Calculated properties

When filled skutterudite Fe4LaSb12 ((111) biaxial strain, ε = +1.5%) is calculated with PW91, the density of electronic states g(E) within roughly 0.4 eV on either side of the Fermi level is 0.364 states/eV per atom.

When Ta3Nb3C2N4 (Cm) (at 5 GPa) is calculated with DFT (PBEsol), the maximum first-shell bond length around niobium is 2.221 Å and the change in cell volume is -1.407 %.

When ordered CdTe0.75Se0.25 (No. 215) ([001]–[110] shear strain: +5.4%) is calculated with mBJ, the CBM effective mass is 0.15 m0.

When BaO2SV (No. 25) (ferromagnetic order) is calculated with r2SCAN+rVV10, the density of electronic states g(E) within roughly 0.4 eV on either side of the Fermi level is 0.275 states/eV per atom, the spin polarisation of the electronic states near the Fermi level is 93.86 % and the largest local spin magnetic moment μ_spin is 0.999 Bohr magnetons.

We ran DFT (r2SCAN) on YMnGa (P4/nmm) and found that its calculated energy gap is 0.00 eV.

We ran DFT (PBEsol) on LuHgAlC2 (P-4m2) (remark: doubtful: it includes the strain energy of another functional's geometry) and found that its formation enthalpy is 0.60 eV atom⁻¹.

When Ti3GeO8 (Cm) (+1.5% biaxial strain in the (100) plane) is calculated with revPBE, the CBM effective mass is 0.85 m0.

We ran PET-OMAD-S+D3(BJ) (machine-learned potential) on HfSb2SrTe2 (No. 99) ((100) biaxial strain, ε = -2.25%) and found that its strain energy is 6.059 meV atom⁻¹ and its average in-plane normal stress (+ tensile, − compressive) is -1.623 GPa.